Computed values

We ran r2SCAN+rVV10 on LiSn₂S₄ (Fd-3m, No. 227) and found that its compression modulus is 54 GPa.
When ZrTiRu4Sn2 (P4/mmm) is calculated with r2SCAN+rVV10, the compression modulus is 222 GPa.